[harmonic transition-state theory on RPBE//rev-vdW-DF2] reaction CCHC(C)O* + O* → CCC(C)O* + OH* on the Mo(110) surface: log10 of the forward rate constant in s⁻¹ (200 °C, per site at unit coverages) = -10.0, log10 of the forward rate constant in s⁻¹ (300 °C, per site at unit coverages) = -6.0, log10 of the forward rate constant in s⁻¹ (400 °C, per site at unit coverages) = -3.1, log10 of the backward rate constant in s⁻¹ (300 °C, per site at unit coverages) = 5.7
[LAK on r2SCAN geometries] amorphous InGaZnO_x (In/Ga/Zn molar ratio 10/1/1), O atom (bonded to 4 In; 2.96 Å from the defect) at an O vacancy holding one H (charge -1; as H on metal; the missing O was bonded to 4 In; nearest metals In at 2.2 Å, In at 2.2 Å, In at 2.2 Å, In at 2.3 Å and In at 3.6 Å) (remark: such values missed their lab check; a learned potential made the glass; it may ionize in a larger cell; metals trap two of the electrons, and in HSE06 such forms are almost never as stable as charge +1): quadrupole coupling C_Q of ¹⁷O = 1.97 MHz
[optB88-vdW//rev-vdW-DF2] reaction Si(CH3)3(N(C(CH3)(NCH(CH3)2))(CH(CH3)2))* → Si(CH3)2(N(C(CH3)(NCH(CH3)2))(CH(CH3)2))* + CH3* on Cu(111) (remark: not checked against measurements): reaction energy (each species adsorbed separately) = 0.41 eV
[r2SCAN+rVV10] organosilica glass (SiCOH) with Si:CH3 = 3:2 (model composition Si₂₇C₁₈O₄₅H₅₄), reaction Si-O + H2S → Si-SH + H-O of one molecule with one Si-O bond, at the transition state for one 1.63 Å bond selected for low TS energy, attacked Si coordinated to 3 O and 1 C, leaving O to 2 Si at 140° to that bond (remark: the glass is a bond-switching model): distance from the attacked Si to the leaving O = 2.04 Å, distance from the attacked Si to the molecule's S = 2.32 Å, distance from the molecule's S to the transferred H = 2.20 Å, distance from the leaving O to the transferred H = 0.98 Å